{"compound": "TaNb2N3", "system": "(10-10)-cut slab, film thickness ca. 7 Å, Miller–Bravais indices {11-20} in the hexagonal parent, As substitution at the outermost N positions", "method": "r²SCAN", "near-Fermi-level density of states (DOS, window half-width ≈ 0.2 eV) [states/eV per atom]": 0.469}
{"compound": "hcp Ag", "space_group": "P63/mmc", "system": "(10-10) surface, 7.5 Å film", "method": "r²SCAN", "remark": "doubtful", "near-Fermi-level density of states (DOS, window half-width ≈ 0.2 eV) [states/eV per atom]": 0.263}